PBEsol with a finer k-mesh on r2SCAN+rVV10 geometries predicts that a shorted Hf0.5Zr0.5O2-based FeCAP (Pca21 phase, (111) orientation) with Ir(111) electrodes (6 cation planes thick, ordered alloy, fcc Ir strained to fit the film, abrupt single-domain model, polarization counted from cubic fluorite, with 1/2 F added for each outermost cation at its top interface, polarized away from the top interface) (remark: not checked against measurements; includes any change in the interface's reconstruction) has an energy change from the stoichiometric interface (relative to F2 at 0 K, uncorrected) of -2.38 eV per F added.